Crystal  Space group  Functional  ΔH$_f$ [eV atom⁻¹]  experiment
rock-salt ScN  Fm-3m  DFT (PBE)  -1.93  formation enthalpy -313.8 kJ/mol (cubic, 298 K)
InAs (indium(III) arsenide)  Pa$\bar{3}$, no. 205  DFT (PBE)  -0.14  InAs (F-43m): formation enthalpy -0.304 eV/atom (298 K)